Calculated properties

With r2SCAN shifted to the HSE06 gap, we obtain for F8RhSr2 (space group C2/m) a calculated onset energy in excess of the band gap E_g of 0.03 eV, an energy at which direct absorption first reaches 10 per micrometre of 4.78 eV, a direct contribution to the absorption coefficient at 589 nm of 0.00 per μm and an ideal solar cell efficiency for a 0.5 μm thick absorber with direct absorption only of 3.7 %. With r2SCAN+U+rVV10, we obtain for FeSb2F12 (space group P-1) a n(Fe 3d) per atom summed over filled states of 6.1, a band center ε_3d − E_VBM of occupied Fe states of -3.28 eV, a n(Sb 5s) per atom summed over filled states of 0.6, a band center ε_5s − E_VBM of occupied Sb states of -10.13 eV, a n(Sb 5p) per atom summed over filled states of 0.8 and a band center ε_5p − E_VBM of occupied Sb states of -6.75 eV. Calculations on Au3InSb2 (space group I4/mmm) with DFT-r2SCAN yield a real part of the dielectric function at 633 nm of -34 and an optical dielectric constant (imaginary part, 633 nm) of 32. With r2SCAN+rVV10, we obtain for Br5Fr4Na (space group I4) an average Bader volume of Fr of 45.6 Å^3, an average Bader volume of Na of 11.0 Å^3 and an average Bader volume of Br of 47.9 Å^3. Calculations on AuPdScSn (space group F-43m) with DFT-r2SCAN yield a plasma frequency ω_p of 5.15 eV, a √⟨v_F²⟩ of 7.04 ×10⁵ m/s and a product of electrical resistivity ρ and carrier mean free path λ of 13.5 ×10⁻¹⁶ Ω m². Calculations on Cu13Mg3 (space group P4mm) with DFT-r2SCAN yield an electronic density of states at the Fermi level N(E_F) of 0.25 per eV per atom. With DFT-r2SCAN, we obtain for GaPtRuTi (space group I-4m2) a wavelength of the reflectance dip of 740 nm and a R at the reflectance dip of 50 %. Calculations on Ba8Pt3Ag2 (space group C2/m) with DFT-r2SCAN yield a Ba–Pt nearest-neighbor distance of 3.12 Å and a Ba–Ag nearest-neighbor distance of 3.38 Å. Calculations on Ba4CuO12Re2 (space group C2/m) with DFT-r2SCAN yield a magnetization M of 0.05 μB/atom. Calculations on BaCo2O8P2 (space group P-3) with r2SCAN+U yield an average Bader volume of Ba of 25.6 Å^3, an average Bader volume of Co of 11.8 Å^3, an average Bader volume of P of 2.8 Å^3 and an average Bader volume of O of 16.9 Å^3. With DFT-r2SCAN, we obtain for InIr2Zr (space group I4/mmm) a ΔH_f of -0.73 eV/atom. With r2SCAN+rVV10, we obtain for Ba2Bi4In (space group I4/mmm) a n(Ba 5p) per atom summed over filled states of 6.0, a mean energy of the filled barium 5p states measured from the Fermi level of -13.72 eV, a n(In 5s) per atom summed over filled states of 1.8, a mean energy of the filled indium 5s states measured from the Fermi level of -4.71 eV, a n(In 5p) per atom summed over filled states of 1.8 and a n(Bi 6s) per atom summed over filled states of 1.9. Calculations on S5Th2 (space group Pbcn) with DFT-r2SCAN yield a band gap pressure coefficient of -21.1 meV/GPa, a calculated dE_g/d ln V of 2.15 eV, a calculated direct-gap volume deformation potential a_V of 2.06 eV and a bulk modulus under hydrostatic loading of 102 GPa. With DFT-r2SCAN, we obtain for LiMnS5Sm2 (space group Cmc21) a c-axis hole mass m_h,c of 1.3 m0, a m_h* along b of 1.4 m0 and a hole effective mass along a of 3.2 m0. Calculations on Cl6Cu2K2Pd (space group C2/m) with DFT-HSE06 yield a calculated minimum direct band gap of 1.90 eV and a calculated band-gap energy (incl. SOC) of 1.80 eV. Calculations on Cl7Tl3U (space group P1) with r2SCAN+U shifted to the HSE06 gap yield a n_∞ of 1.88, an electronic contribution to the dielectric constant of 3.53, an index of refraction at 589 nm of 1.93, a Δn(λ → ∞) of 0.037, a Δn at 589 nm of 0.044 and an Abbe number V_d of 24. With DFT-r2SCAN, we obtain for HMgNa3O8P2 (space group P-1) a bulk modulus B_0 of 79 GPa. With DFT-r2SCAN, we obtain for Ti2Mn5AlB2 (space group P4/mbm) an electric field gradient (EFG) V_zz at titanium nuclei of -1.74 ×10²¹ V/m², an asymmetry parameter of the electric field gradient at Ti of 0.95, a magnitude of e²qQ/h at the Ti site of 10.4 MHz, a highest NQR transition frequency for Ti of 2.01 MHz, an electric field gradient (EFG) V_zz at aluminum nuclei of 0.37 ×10²¹ V/m² and an asymmetry parameter of the electric field gradient at Al of 0.00. With r2SCAN shifted to the HSE06 gap, we obtain for AgO7P2Sc (space group P21/c) a n_∞ of 1.71, an electronic contribution to the dielectric constant of 2.91, an index of refraction at 589 nm of 1.72, a Δn(λ → ∞) of 0.019, a Δn at 589 nm of 0.020 and an Abbe number V_d of 57. Calculations on BaGe4N7Y (space group P63mc) with DFT-r2SCAN yield a m* of holes parallel to the (001) plane of 5.4 m0 and a c-axis hole mass m_h,c of 1.0 m0. With DFT-r2SCAN, we obtain for Ag2H6NaRb3 (space group P-3m1) an E above hull of 25 meV atom⁻¹, an E_coh of 2.07 eV/atom and a mass per unit volume of 3.27 g/cm3. Calculations on Cl8O2Se4Te3W2 (space group Cc) with DFT-HSE06 yield a calculated minimum direct band gap of 1.34 eV. With DFT-r2SCAN, we obtain for zircon-type AsO4Y (space group I41/amd) an n-type DOS effective mass of 0.49 m0, an electron effective density of states (Nc) at room temperature of 8.6e+18 per cm³, an E_CB2 − E_CB1 of 1.82 eV, a hole effective mass m_h* of 3.2 m0, a density of states effective mass of holes of 5.1 m0 and a valence band effective density of states N_v at room temperature of 2.9e+20 per cm³. Calculations on NiRh3 (space group I4/mmm) with DFT-r2SCAN yield a bulk resistivity times mean free path along the axis where the product is largest of 6.85 ×10⁻¹⁶ Ω m² and a spin polarisation of the current of -35 %. Calculations on C2N2OSc6 (space group C2/m) with DFT-r2SCAN yield an electric field gradient (EFG) V_zz at nitrogen nuclei of -0.65 ×10²¹ V/m², an asymmetry parameter of the electric field gradient at N of 0.08, a magnitude of e²qQ/h at the N site of 0.320 MHz and a highest NQR transition frequency for N of 0.246 MHz. With DFT-r2SCAN, we obtain for Mg4RhPt2Au (space group R-3m) a color coordinate L* of 83, a CIE 1976 a* coordinate of 1, a colour coordinate b* of -1 and a CIE 1976 a,b chroma of 1. Calculations on Ni2HfGa (space group P63/mmc) with DFT-r2SCAN yield a real part of the dielectric function at 633 nm of 2.7 and an optical dielectric constant (imaginary part, 633 nm) of 11. With DFT-r2SCAN, we obtain for AlGaPt6 (space group P4/mmm) a PDOS(E_F) of platinum 5d orbitals per eV per atom of Pt of 0.77, a PDOS(E_F) of gallium 4s orbitals per eV per atom of Ga of 0.071, a PDOS(E_F) of gallium 4p orbitals per eV per atom of Ga of 0.16 and a PDOS(E_F) of aluminum 3p orbitals per eV per atom of Al of 0.12. Calculations on BeSe (space group P-3m1) with r2SCAN+rVV10 yield a n(Se 4p) per atom summed over filled states of 4.3 and a band center ε_4p − E_VBM of occupied Se states of -2.63 eV. With DFT-r2SCAN, we obtain for AlPd8 (space group I4/mmm) an interband ε_2 averaged over 800–2500 nm of 43. Calculations on HoNi4As2 (space group P42/mnm) with DFT-r2SCAN yield a mean energy of the filled arsenic 4p states measured from the Fermi level of -4.84 eV. With r2SCAN+rVV10, we obtain for C11H9F2N5OS (space group P-1) an n-type DOS effective mass of 7.6 m0, an electron effective density of states (Nc) at room temperature of 5.3e+20 per cm³, an E_CB2 − E_CB1 of 0.01 eV, a hole effective mass m_h* of 20 m0, a density of states effective mass of holes of 14 m0 and a valence band effective density of states N_v at room temperature of 1.3e+21 per cm³.